DFT results

According to r2SCAN ΔSCF on r2SCAN+rVV10 geometries, an F atom (bonded to Si) of intact adsorbed SiF2 on surface-hydroxylated m-HfO2(-111) (2.3 OH_t and 2.3 OH_br per nm²) (coverage 0.76 per nm²) (remark: its lab check passed, but had no case like this) has a binding energy E_b of the fluorine 1s level with respect to the vacuum level of the surface without adsorbates (calibrated to one measured line) of 691.12 eV.